Simulation summary

Ti$_3$Si$_4$ (Cmcm, No. 63) | r²SCAN | imaginary part of the dielectric constant due to interband transitions at 0.5 eV 67 | imaginary part of the dielectric constant due to interband transitions at 0.75 eV 48 | imaginary part of the dielectric constant due to interband transitions at 1 eV 35 | imaginary part of the dielectric constant due to interband transitions at 1.25 eV 29 | imaginary part of the dielectric constant due to interband transitions at 1.5 eV 26 | imaginary part of the dielectric constant due to interband transitions at 2 eV 22
Ir$_7$Rh$_2$La$_3$ (R$\bar{3}$m, No. 166) | r²SCAN | imaginary part of the dielectric constant due to interband transitions at 0.5 eV 92 | imaginary part of the dielectric constant due to interband transitions at 0.75 eV 52 | imaginary part of the dielectric constant due to interband transitions at 1 eV 49 | imaginary part of the dielectric constant due to interband transitions at 1.25 eV 49 | imaginary part of the dielectric constant due to interband transitions at 1.5 eV 49 | imaginary part of the dielectric constant due to interband transitions at 2 eV 34
YSc2In (P4/mmm) | r²SCAN | EFG V$_{zz}$ (In) 2.21 ×10²¹ V/m² | (V$_{xx}$ − V$_{yy}$)/V$_{zz}$ at the In site 0.00 | modulus of the indium nuclear quadrupole coupling e²Qq/h 41.3 MHz | In NQR frequency ν$_{NQR}$ (highest line) 6.88 MHz
GaPd$_9$La$_2$ (Cmmm, No. 65) | r²SCAN | modulus of the gallium nuclear quadrupole coupling e²Qq/h 37.1 MHz | Ga NQR frequency ν$_{NQR}$ (highest line) 19.8 MHz
Rh$_2$Mg$_2$Si (P4/mbm, No. 127) | r²SCAN | product of resistivity and electron mean free path along the least favourable axis 20.8 ×10⁻¹⁶ Ω m²
TbMoB4 (Pbam) | r²SCAN | ratio of bulk to shear moduli (K/G) 1.11 | speed of sound (longitudinal) 7.95 km/s | transverse speed of sound 5.09 km/s | mean acoustic wave velocity 5.59 km/s | Debye temperature T$_D$ 757 K | κ$_L$,min 2.1 W m⁻¹ K⁻¹
In$_3$Tl$_2$NaCl$_6$ (C2/m, No. 12) | r²SCAN+rVV10 | energy above hull (E$_{hull}$) 67 meV/atom | atomization energy per atom 3.02 eV per atom | ρ 4.82 g/cm³ | DFT+SOC formation energy -1.182 eV per atom
Pd$_6$As$_2$Se (C2/m, No. 12) | r²SCAN | EFG V$_{zz}$ (As) 3.28 ×10²¹ V/m² | (V$_{xx}$ − V$_{yy}$)/V$_{zz}$ at the As site 0.31 | modulus of the arsenic nuclear quadrupole coupling e²Qq/h 24.6 MHz | As NQR frequency ν$_{NQR}$ (highest line) 12.5 MHz | EFG V$_{zz}$ (Se) -21.6 ×10²¹ V/m² | (V$_{xx}$ − V$_{yy}$)/V$_{zz}$ at the Se site 0.22